Computed values

Compound; Space group; Case; Theory; Formation energy per atom [eV per atom]; expt.
Hf4Ta3N8 (hafnium tantalum nitride); R-3m; -; DFT (r2SCAN); -1.54; -
NaO2 (sodium oxide); Immm; -; r2SCAN+rVV10; -0.89; NaO2 (Fm-3m): formation enthalpy -259 kJ/mol (298 K)
Li2AuSCl; Pnma; -; DFT (r2SCAN); -1.26; -
La3ZnAlS7; P63; -; hybrid DFT (HSE06); -1.95; -
CoNbCl6 (cobalt niobium chloride); C2; -; r2SCAN+U; -1.32; -
Li2CaTiO4 (lithium calcium titanium oxide); I-42m; -; DFT (r2SCAN); -2.93; -
intermetallic Mo2Cr4Mn5; R-3m; -; DFT (PBEsol); 0.13; -
CdPtF6 (cadmium platinum fluoride); R-3; -; r2SCAN+rVV10; -1.94; -
LuO(OH); Pnma; -; r2SCANh; -2.84; -
LiAsF6; R-3m; -; DFT (r2SCAN); -2.48; -
Fe3F8; Amm2; -; r2SCAN+U; -2.56; -
Lu2VW2Si4 (lutetium vanadium tungsten silicide); P2_1/c; -; DFT (PBE); -0.60; -
Ba9Dy4Ga2O18 (barium dysprosium gallium oxide); Fmmm; -; hybrid DFT (HSE06); -2.83; -
CsFeCrTe2 (cesium iron chromium telluride); I-4m2; -; r2SCAN+rVV10; -0.55; -
Ca2MnO3 (calcium manganese oxide); Fddd; -; r2SCAN+U; -2.83; -
CeBC; C2/m; -; DFT (r2SCAN); -0.49; -
Ta4NiP; P4/nbm; no spin; r2SCAN+rVV10; -0.65; -
Ag2ZnF4; I4/mmm; -; r2SCAN+rVV10; -1.75; -
lithium niobate-type FeTiO3; -; -; r2SCAN+rVV10; -2.58; FeTiO3 (ilmenite, R-3): formation enthalpy -1236.6 kJ/mol (298 K)
NaRuP3 (sodium ruthenium phosphide); P2_13; -; r2SCAN+rVV10; -0.43; -
Ca4Ta2O9 (calcium tantalum oxide); P-3c1; -; DFT (r2SCAN); -3.33; -
CaRhF7; P-1; -; DFT (r2SCAN); -2.44; -
RbBi2F7 (rubidium bismuth fluoride); C2; -; DFT (r2SCAN); -2.68; -
intermetallic Li3SmMg4; I-42d; -; DFT (r2SCAN); -0.02; -
NbNi5Te2; I4/mmm; -; r2SCAN+rVV10; -0.16; -
ZnBe4O5 (zinc beryllium oxide); I-4; -; DFT (r2SCAN); -2.65; -
ScPaF8 (scandium protactinium fluoride); P-42c; -; r2SCAN+rVV10; -4.13; -
LiIrPtZn; I4/mmm; -; r2SCAN+rVV10; -0.29; -
CsCuWSe4 (cesium copper tungsten selenide); I-4; -; r2SCAN+rVV10; -0.73; -
cubic NiSe2; -; -; r2SCAN+rVV10; -0.35; formation enthalpy -0.376 eV/atom (298 K)
BaICl; Pnma; -; DFT (PBE); -2.25; -
Cs2HgTe2; I4/mmm; -; DFT (PBE); -0.80; -